1. antiparallel bilayer of CdI2-type ZnCl2 on HfS2 in AbC CbA stacking, registry given bottom first, anions in caps, strained to a shared lattice constant a: HSE06-D3(BJ) on r²SCAN+rVV10 geometries (remark: not checked against measurements) potential step ΔV (upper minus lower vacuum) 63.1 mV